{"compound": "tetragonal Y5ScAl4", "space_group": "P4/mmm, no. 123", "method": "DFT (r2SCAN)", "N_4d(EF) of Y in states/(eV·Y atom)": 0.43, "N_3d(EF) of Sc in states/(eV·Sc atom)": 0.68, "N_3p(EF) of Al in states/(eV·Al atom)": 0.13}
{"compound": "tetragonal Ti4Co4Si7", "space_group": "I4/mmm, no. 139", "method": "DFT (r2SCAN)", "N_3d(EF) of Ti in states/(eV·Ti atom)": 0.79, "N_3d(EF) of Co in states/(eV·Co atom)": 0.50, "N_3p(EF) of Si in states/(eV·Si atom)": 0.11}
{"compound": "hexagonal TiFe6Sn6", "space_group": "P6/mmm, no. 191", "method": "DFT (r2SCAN)", "N_3d(EF) of Ti in states/(eV·Ti atom)": 0.87, "N_3d(EF) of Fe in states/(eV·Fe atom)": 0.18, "N_5s(EF) of Sn in states/(eV·Sn atom)": 0.017, "N_5p(EF) of Sn in states/(eV·Sn atom)": 0.061}
{"compound": "tetragonal TiTaCu2Si4", "space_group": "P4mm, no. 99", "method": "DFT (r2SCAN)", "N_3d(EF) of Ti in states/(eV·Ti atom)": 0.46, "N_5d(EF) of Ta in states/(eV·Ta atom)": 0.32, "N_3d(EF) of Cu in states/(eV·Cu atom)": 0.041, "N_3p(EF) of Si in states/(eV·Si atom)": 0.085}
{"compound": "Ca2MnGaO5", "space_group": "Pnma", "method": "r2SCAN+U", "N_3d(EF) of Ca in states/(eV·Ca atom)": 0.002, "N_3d(EF) of Mn in states/(eV·Mn atom)": 0.23, "N_4s(EF) of Ga in states/(eV·Ga atom)": 0.001, "N_4p(EF) of Ga in states/(eV·Ga atom)": 0.004, "N_2p(EF) of O in states/(eV·O atom)": 0.048}
{"compound": "CrTeS", "space_group": "F-43m", "method": "DFT (r2SCAN)", "N_3d(EF) of Cr in states/(eV·Cr atom)": 0.56, "N_5s(EF) of Te in states/(eV·Te atom)": 0.012, "N_5p(EF) of Te in states/(eV·Te atom)": 0.68, "N_3p(EF) of S in states/(eV·S atom)": 0.29}
{"compound": "hexagonal Ba3HfRu2O9", "space_group": "P6_3/mmc, no. 194", "method": "DFT (r2SCAN)", "N_5d(EF) of Ba in states/(eV·Ba atom)": 0.017, "N_5d(EF) of Hf in states/(eV·Hf atom)": 0.030, "N_4d(EF) of Ru in states/(eV·Ru atom)": 0.67, "N_2p(EF) of O in states/(eV·O atom)": 0.069}
{"compound": "monoclinic Ni2Rh", "space_group": "C2/c, no. 15", "method": "DFT (r2SCAN)", "N_3d(EF) of Ni in states/(eV·Ni atom)": 0.84, "N_4d(EF) of Rh in states/(eV·Rh atom)": 0.68}